Calculated properties

We ran PET-MAD, by classical dynamics at 300 K on K2NiF6 [#225] (temperature: 1600) and found that its linear expansion coefficient α at 300 K from uMLIP molecular dynamics is 55.2 ×10⁻⁶ K⁻¹.
We ran r2SCAN+rVV10 on the (331) surface of YScPd2 [Fm-3m] and found that its surface formation energy is 1.47 J m-2.
When GdCoIn5 [#123] is calculated with r2SCAN, the highest magnetic moment on any atom is 7.18 μB, the net magnetization is 0.00 T, the unsigned degree of spin polarisation at EF is 0.0 % and the energy of the lowest non-ferromagnetic order relative to the ferromagnetic state is -23 meV per magnetic atom.
When a (13-3) slab of Li2SnS3 [#15] is calculated with r2SCAN+rVV10, the semilocal ionisation potential IP = E_vac − EV is 6.03 eV and the CBM depth below vacuum (semi-local functional) is 4.25 eV.
We ran PBE on Ce4Rh3 [#220] and found that its total magnetic moment per atom is 0.30 Bohr magnetons per atom.
When Pa2As3Se [P4/nmm] is calculated with r2SCAN, the theoretical electronic band gap is 0.00 eV.
We ran PBEsol on HfO2: monoclinic HfO2 with 2 C and 1 N added, and 1 O removed, in charge state +1, structure 4424c3 and found that its total energy change from the initial state is -2.20 eV.
We ran r2SCAN+rVV10 on HgBe2F6 [#15] and found that its electron effective mass is 0.82 m_0.
When RbPbF3 [#161] is calculated with r2SCAN, the E_f is -2.69 eV per atom.
When La6ThO10(O2) [#10] is calculated with r2SCAN, the theoretical electronic band gap is 3.47 eV.
When RbCu5S3 [#39] (ISPIN = 1) is calculated with r2SCAN, the E_f is -0.41 eV per atom.
We ran r2SCAN on YAlO3 [#62] and found that its self-trapping energy of the hole polaron is 0.50 eV and its energy of the self-trapped hole level above the valence band maximum is 1.75 eV.
We ran PBE on Ir2Si [#225] and found that its total magnetic moment per atom is 0.00 Bohr magnetons per atom.
When EuZn2P2 [#164] is calculated with r2SCAN, the proportion of the equilibrium crystal habit covered by {0001} faces is 16 %.
We ran r2SCAN on Cs3W2Mo4As6 [#139] and found that its mass density is 7.25 g cm⁻³, its decomposition energy (negative if stable) is 57 meV per atom, its cohesive energy Ec is 4.18 eV per atom and its N(EF) is 0.13 per eV per atom.
When RbCuCl2 [#166] is calculated with r2SCAN+rVV10, the atomic volume is 38.8 Å³ per atom.